DFT results

- CH3CH(CH2)NC(CH3)NCH(CH3)CH3 adsorbate on the Al/Co-terminated CoAl(110) facet: rev-vdW-DF2 longest C-C bond length within the adsorbate 1.55 Å, longest C-N bond length within the adsorbate 1.51 Å
- aqueous conversion of [Ni(H3SiO4)2(H2O)4] (octahedral, triplet, ligand bound by 1 O and 1 OH, protonated at O ×5 and coordinated O) to [Ni(H3SiO4)2(H2O)3] (square pyramidal, triplet, ligand bound by 2 O, protonated at O ×6), balanced by liquid water; ligand, in any protonation state: silicate: LC-ωPBE-D3(BJ)/SMD//B3LYP-D4 with no outer waters (remark: not checked against measurements) standard Gibbs energy change at 25 °C 9.7 kJ/mol
- β-Si3N4(0001) with 6.0 NH2 and 6.0 NH per nm², reaction N-H* + Ti(NMe2)4 → N-Ti(NMe2)3* + HNMe2 (first ligand exchange), 1.50 nm² cell: r2SCAN+rVV10 (remark: not checked against measurements; includes a rearrangement after desorption) desorption energy of the gaseous product -0.16 eV
- baddeleyite-type hafnia, In substituting for Hf: r2SCAN with HSE06 band edges + a polaron self-interaction correction (remark: a charge may not be stable; such peaks were too low in GaN; this method missed its lab check on levels) emission peak if radiative (electron capture at charge 0) 3.68 eV
- pristine Mo(110), bis(ethylbenzene)molybdenum adsorbed on a full inhibitor layer of acetylacetone (enol) (bound by Hacac → C5H7O2* + ½ H2; 3.3 per nm²), 1.54 nm² surface unit cell, gas-phase pressure of 10 Pa: transition-state theory on r2SCAN+rVV10 (remark: not checked against measurements; with estimated vibrations) log10 of the equilibrium fractional coverage by the intact molecule, ignoring reactions (250 °C) -8.2
- isolated neutral N–Ta diatomic system, lowest-lying state found, central collision (b = 0), energy in the centre-of-mass frame: scalar-relativistic Hartree-Fock (remark: not checked against measurements; lacks spin-orbit coupling, which matters here) distance of closest approach (at 1 eV) 1.413 Å, distance of closest approach (at 3 eV) 1.353 Å, distance of closest approach (at 10 eV) 1.228 Å, distance of closest approach (at 30 eV) 1.064 Å, distance of closest approach (at 100 eV) 0.854 Å
- pristine Ru(0001), reaction [C5H6O2]H* + Hf(NMe2)4 → [C5H6O2]Hf(NMe2)3* + HNMe2 (Hf(NMe2)4 = tetrakis(dimethylamido)hafnium) at a full inhibitor layer of acetylacetone (enol) (bound by Hacac → C5H7O2* + ½ H2; 2.5 per nm²), 1.57 nm² periodic slab model: r2SCAN+rVV10 reacting H-N distance at the transition state 1.77 Å, reacting Hf-O distance at the transition state 2.71 Å, reacting O-H distance at the transition state 1.03 Å, reacting Hf-N distance at the transition state 2.11 Å
- ZrO2:In (Pca2₁, 6.25% cation-site substitution, 1.56% of O sites vacant for charge balance), coherently strained (111) film, 0% biaxial, disorder represented by one Zr30In2O63 quasirandom cell, single ferroelectric domain, 1-axis long, 3-axis parallel to the fluorite-referenced polarization: r2SCAN+rVV10 (remark: not checked against measurements) piezoelectric constant e33 -1.41 C/m², piezoelectric constant e31 -1.47 C/m², piezoelectric constant e32 -1.64 C/m², piezoelectric constant e15 -0.16 C/m², piezoelectric constant e24 0.69 C/m²
- amorphous oxide with a metal composition of In:Ga:Zn = 1:3:2, Ga atom (bonded to 4 O at 1.82 to 1.86 Å), quenched structure 5, no defects: LAK on r2SCAN geometries (remark: such values missed their lab check; a learned potential made the glass) quadrupole coupling C_Q of ⁷¹Ga 16.3 MHz
- clean cobalt (0001) surface, ordered monolayer of the carboxylic acid C13H26O2 (R-COOH → RCOO* + ½ H2, R = dodecyl), Γ = 4.76 molecules nm⁻², 1/cell: r2SCAN+rVV10 on rev-vdW-DF2 geometries (remark: not checked against measurements) reaction energy per molecule (from the uncoated surface and the gas, negative if favourable) -2.04 eV, work function of the uncoated surface 5.12 eV
- CoSi (cobalt monosilicide) (P2_13), C interstitial, p(CH4) = p(H2) = 1 bar, assuming no compound formation: r2SCAN (remark: not checked against measurements) log10 of the solubility in C atoms per host atom (100 °C) -67.3, log10 of the solubility in C atoms per host atom (400 °C) -35.0, log10 of the solubility in C atoms per host atom (800 °C) -19.7
- adsorbed-state conversion of Ti(NH3)Br4 into Ti(HBr)(NH2)Br3 on (100)-oriented TiN with nitrogen/titanium surface termination: r2SCAN+rVV10//rev-vdW-DF2 (remark: this method puts whole depositions too far uphill; a bond is so stretched that an adsorbate may be little more than its pieces) reaction energy (each species adsorbed separately) 1.49 eV
- EtSH adsorbed on bare Si0.5Ge0.5(100), with buckled dimers (p(2×2)), coverage 0.82 per nm², intact: HSE06-D3//r2SCAN+rVV10 (remark: the same calculation in r2SCAN+rVV10 missed its lab check; one random arrangement of the alloy) adsorption energy (negative if bound) -1.49 eV
- Ga-Zn-O in the amorphous phase (Ga:Zn at. ratio 1:5), Zn atom (with a share of the trapped electrons; neighbours O at 1.92, 1.96 and 2.31 Å; nearest metal Ga at 2.60 Å; 1.61 Å from the defect) at an O vacancy (charge 0; the missing O was bonded to 1 Ga and 2 Zn; nearest metals Ga at 1.6 Å, Zn at 1.6 Å, Zn at 1.7 Å, Zn at 3.2 Å and Ga at 3.3 Å): r2SCAN (remark: not checked against measurements; a learned potential made the glass; with the core hole its sign may differ) initial-state Zn 1s binding-energy shift (relative to its element's mean in the defect-free film) 1.02 eV, initial-state Zn 1s binding-energy shift (relative to the same atom without the defect) 1.11 eV
- cleavage of chlorine from surface-bound SiCl3I, with SiCl2I and Cl both staying adsorbed, on tetragonal MoSi2(112) terminated by silicon: harmonic transition-state theory on rev-vdW-DF2 (remark: this method missed its lab check on barriers) log10 of the forward rate constant in s⁻¹ (200 °C) 7.1, log10 of the forward rate constant in s⁻¹ (300 °C) 8.2, log10 of the forward rate constant in s⁻¹ (400 °C) 8.9, log10 of the backward rate constant in s⁻¹ (300 °C, per site at unit coverages) -5.2, log10 of the reaction probability per collision from the gas (300 °C) -4.4
- dissociative ionization of gaseous NbO2(OH) to NbO2⁺ + OH + 2e⁻ by electron impact: r2SCAN-D4//ωB97X-D3(BJ) (remark: not checked against measurements) thermochemical threshold energy at 0 K 12.74 eV
- F⁻-induced Si–Ge bond scission in the SiGe model cluster SiH(GeH3)(SiH3)-GeH3 in water, associative pathway, 3 additional explicit waters, etchant concentration 1 mol/L: r2SCAN-D4/SMD//B3LYP-D4 (remark: this method missed its lab check; no saddle was found, so a constrained structure stands in for it) Gibbs energy of the second transition state relative to the separated reactants (Si-Ge breaks, 25 °C) 86.2 kJ/mol
- vacant N site near the interface of SiO2 on Si3N4, 5.8 Å from interface 1 on the amorphous Si3N4 side, bonded to 3 Si atoms, EF at the valence-band top of amorphous Si3N4, relative to molecular N2: r2SCAN (remark: one site in one model; probably a metastable form; not checked against measurements) formation energy (charge -1) 4.87 eV
- added Ru atom in a-SiN:H (H content 20 at.%), charge state q = 0, arithmetic mean over cells: PBEsol on r2SCAN geometries (remark: not checked against measurements; the glass is a bond-switching model; a lower path may be missing; an electronic state is unsure) barrier to migrate 10 Å from its lowest site 3.32 eV
- the aqueous cleavage of the Si-O bond of Si(OSi(OH)3)F2-OSi(OH)3 (a cluster model of SiO2) by H3PO4, 3 further explicit waters, etchant at 1 mol/L, associative path: ωB97M-V/SMD//B3LYP-D4 (remark: this method missed its lab check) gas-phase electronic part of the Gibbs energy barrier at 25 °C -108.2 kJ/mol, continuum solvation part of the Gibbs energy barrier at 25 °C 96.7 kJ/mol, zero-point part of the Gibbs energy barrier at 25 °C -2.6 kJ/mol, thermal enthalpy part of the Gibbs energy barrier at 25 °C -4.6 kJ/mol, entropic (-TΔS) part of the Gibbs energy barrier at 25 °C 69.9 kJ/mol
- gaseous Ni(CO), name: carbonylnickel: ωB97M-V//ωB97X-D3(BJ) (remark: not checked against measurements; may be wrong, to judge by measurements) adiabatic electron affinity 0.38 eV
- the reaction CH3NH2* → CH3* + NH2* on Al-terminated θ-CuAl2(001): r2SCAN+rVV10//rev-vdW-DF2 (remark: the same calculation in rev-vdW-DF2 missed its lab check) activation barrier from the adsorbed reactant 2.13 eV, energy of the transition state relative to the gas-phase reactant 0.90 eV
- Si(110)-H surface, reaction SiHCl3(g) + H* → SiHCl2* + HCl(g) (exchange with a surface group; the two bonds swap partners) at a surface Si atom, 1.25 nm² simulation cell: transition-state theory on rev-vdW-DF2//r2SCAN+rVV10 (remark: not checked against measurements) log10 of the rate of crossing the barrier in s⁻¹ (from the gas at 1 Torr, per free site, 400 °C) -13.8, log10 of the rate of crossing the barrier in s⁻¹ (from the gas at 1 Torr, per free site, 600 °C) -10.1, log10 of the rate of crossing the barrier in s⁻¹ (from the gas at 1 Torr, per free site, 800 °C) -7.7, log10 of the rate of crossing the barrier in s⁻¹ (from the gas at 1 Torr, per free site, 1000 °C) -6.1, log10 of the rate constant of crossing the barrier in s⁻¹ (from the adsorbed state, 400 °C) -4.5, log10 of the rate constant of crossing the barrier in s⁻¹ (from the adsorbed state, 600 °C) -0.6
- amorphous oxide with a metal composition of In:Ga:Zn = 2:3:1, O atom (bonded to 1 In and 2 Ga; 2.45 Å from the defect) at interstitial H (charge -1; as H on metal; nearest metals Zn at 1.6 Å, Ga at 1.9 Å, Zn at 2.3 Å, Ga at 2.8 Å and Ga at 3.0 Å): LAK on r2SCAN geometries (remark: such values missed their lab check; a learned potential made the glass; usually not the lowest form at this charge) quadrupole coupling C_Q of ¹⁷O 5.21 MHz
- ZrO2:Be (Pca2₁, 3.12% cation-site substitution, 1.56% of O sites vacant for charge balance), cell relaxed to zero stress, single Zr31BeO63 SQS, all units switched together via the tetragonal structure: r2SCAN+rVV10 (remark: not checked against measurements) switching barrier 22.4 meV per formula unit, energy of the reversed state relative to the start, with the dopants left in place 5.0 meV per formula unit, spontaneous polarization (half the charge switched along c) 49.3 μC/cm²
- AsH3 adsorbed on bare monoclinic ZrO2(-111), coverage 0.75 per nm², intact: r2SCAN+rVV10 net Bader charge on the adsorbate 0.07 e, vacuum level shift on adsorption -0.36 eV
- a-Ga2O3, O atom (bonded to 3 Ga; 3.69 Å from the defect) (the lower in shift of 2 such) at interstitial H (charge -1; as H on metal; nearest metals Ga at 1.5 Å, Ga at 2.9 Å, Ga at 2.9 Å, Ga at 3.0 Å and Ga at 3.3 Å): r2SCAN (remark: not checked against measurements; a learned potential made the glass; usually not the lowest form at this charge; without the cell's charged background, about 0.2 eV higher per unit of positive charge; with the core hole its sign may differ) initial-state O 1s binding-energy shift (relative to its element's mean in the defect-free film) -0.09 eV, initial-state O 1s binding-energy shift (relative to the same atom without the defect) 0.07 eV
- scandium-doped wurtzite AlN (25% of cation sites), (0001) film, +2% biaxial strain, one Al36Sc12N48 SQS: PBEsol (remark: the same calculation in r2SCAN+rVV10 missed its lab check) electromechanical coupling kt² 30.2 %
- aqueous cleavage of the Hf-O bond of Hf(OH)3-OAl(OH)2(H2O) (a cluster model of doped or mixed HfO2) by HF2⁻, 3 additional explicit waters, etchant concentration 1 mol/L, via initial coordination of the entering group to the metal: PBE0-D3(BJ)/SMD//B3LYP-D4 (remark: this method missed its lab check; the metal has fewer neighbors than in many solids, so may react far more easily than its film; the metal may hold too few waters; ωB97M-V's barriers on metals are below measured ones; forms with a further bridge, which can be much lower, were left out) Gibbs energy barrier at 25 °C (largest rise from the reactants or any minimum reached first) 49.4 kJ/mol, log10 of the Eyring rate per bond in s⁻¹ (25 °C, 1 mol/L of etchant) 4.1
- Ga-Zn-O in the amorphous phase (Ga:Zn at. ratio 1:1), O atom (bonded to 2 Ga and 1 Zn at 1.85 to 1.94 Å), quenched structure 1, no defects: r2SCAN with semicore states (remark: such values missed their lab check; a learned potential made the glass) quadrupole coupling C_Q of ¹⁷O 4.64 MHz
- a free-standing (001) film of 8 cation layers cut from polar orthorhombic (Pca21) Hf0.5Zr0.5O2, polar axis c, Hf and Zr in alternate planes, with 2 H2O taken up on each face per 26 Å² cell, faces named by its polarization as cut: HSE06 on r2SCAN+rVV10 geometries (remark: the same calculation in r2SCAN+rVV10 missed its lab check; the film left that phase as it relaxed, and what it became depends on the search; rough, as the bare film leaves this phase) energy change from the bare film (per H2O taken up, negative if favorable) -1.369 eV
- CoSi2 (cobalt disilicide) (Fm-3m), freestanding 4.91 nm (111) film, 48 atomic layers thick, terminated on each side by Si 0.77 Å above the next Co plane before relaxation, current in the [10-1] direction at 300 K: r2SCAN (remark: not checked against measurements) ballistic conductance per width 47.3 G₀/nm, ballistic conductance per cross-sectional area 0.746 ×10¹⁵ S/m², ratio to the bulk's ballistic conductance per area 0.934, ratio to the bulk's conductivity (at the same constant relaxation time) 0.781